Calculations on Pb4Rb3CsBr12 (Im-3m) with r2SCAN yield a hole mass (harmonic mean over directions) of 0.173 m_e.
With DD-r²SCANH, we obtain for a lead-on-molybdenum substitution in wolframite-type magnesium molybdate (sublattice concentration 1/4) a calculated gap between filled and empty levels of 3.207 eV, a net spin moment of the cell of 2 μB and a largest spin moment on one atom of 0.845 μB.
With r2SCAN, we obtain for a (110)-oriented surface of AlMnSi (I4mm) (d_slab = 8.5 Å) a largest spin moment on one atom of 2.520 μB.
With PBEsol, we obtain for a neutral C interstitial in Sr3LaPt8 (Cm) (36-atom cell, from the pure elements) a formation energy of 2.00 eV.
Calculations on a beryllium-on-magnesium substitution in HgCd2MgS4 (I-42m) (sublattice concentration 1/4) with HSE06 yield a substitution energy of 1.19 eV.
Calculations on AlSc2Y2N5 (C2/m) with PBEsol yield a lowest optical phonon at the zone centre (negative if imaginary) of -135.9 cm⁻¹.
With TM, we obtain for a neutral O interstitial in In3Ga2AlSb6 (P2) (24-atom cell, from the pure elements) (remark: doubtful: it includes the strain energy of another functional's geometry) a formation energy of -2.33 eV.
With HSE06, we obtain for an yttrium-on-hafnium substitution (next to 9 Hf, 1 Mo and 4 Pd) in PdMoHf4 (P4/mmm) (sublattice concentration 1/16) (remark: doubtful: it includes the strain energy of another functional's geometry) a substitution energy of 0.17 eV.
Calculations on YAsS4 (P-1) with rev-vdW-DF2 yield a formation energy of -0.97 eV per atom.
With r2SCAN, we obtain for a neutral In vacancy (site 2 of 3) in In5AlP6 (C2) (36-atom cell) a mean outward shift of the defect site's first shell of neighbours of -0.191 Å and a largest shift of a host atom of 0.296 Å.
With r²SCAN+rVV10, we obtain for Tl substituting for Al in Ti3AlC (R-3m) (1 in 7) a substitution energy of 0.49 eV.
With MS-PBEl, we obtain for Ir4LaSe8 (R-3m) a density of states within about 0.4 eV of the Fermi level of 0.458 states/eV per atom.
With vdW-DF-cx, we obtain for a neutral O interstitial in ZrMnZn4 (F-43m) (24-atom cell) a density of states within about 0.4 eV of the Fermi level of 0.523 states/eV per atom, a spin polarisation near the Fermi level of -29.70 %, a net spin moment of the cell of 5.968 μB and a largest spin moment on one atom of 2.645 μB.
With HSE06, we obtain for a zinc-on-silver substitution (next to 6 Ag and 3 Se) in Ag3CsSe2 (C2/m) (sublattice concentration 1/18) a calculated widest gap near the Fermi level of 0.875 eV and a calculated gap between filled and empty levels of 0.000 eV.
With PET-OMAD-S (machine-learned potential), we obtain for the neutral indium vacancy (site 2 of 2) in Al2In3As5 (C2/m) (30-atom host supercell, chemical potentials taken from the elemental phases) a formation energy of 1.40 eV.
Calculations on Sc5SiSe4 (I4/m) with SCAN yield a calculated band gap of 0.00 eV.
With HSE06, we obtain for Pb2Be2PAs3 (C2) a volume of 22.4 Å³ per atom.
Calculations on NaReO4 (sodium perrhenate) (I4_1/a) with GLLB-SC yield a calculated band gap of 5.57 eV.
With TM, we obtain for Ga3Co4Hf (P4/mmm) a density of states within about 0.4 eV of the Fermi level of 0.640 states/eV per atom.
Calculations on a (010)-oriented surface of GaY6Te5 (C2/m) (d_slab = 19.2 Å) with PBEsol yield a density of states within about 0.2 eV of the Fermi level of 0.534 states/eV per atom.
Calculations on the (001) surface of Co2Ni8Zn (C2/m) (10.6 Å film) with r2SCAN yield a mean distance to the nearest neighbour of 2.404 Å, a distance between the film's outermost nuclei of 10.01 Å and a shortest distance between two atoms of 2.345 Å.
With r2SCAN, we obtain for the neutral boron vacancy in NiIr2ScB (P4/mmm) (cell size N_atoms = 30) a density of states within about 0.4 eV of the Fermi level of 0.516 states/eV per atom.
With optB88-vdW, we obtain for NiRh3La2 (R-3m) a density of states within about 0.4 eV of the Fermi level of 0.644 states/eV per atom.
Calculations on a (001)-oriented surface of SnSr2S3 (C2/c) (d_slab = 4.0 Å) with PBEsol yield a surface energy of 0.60 J/m².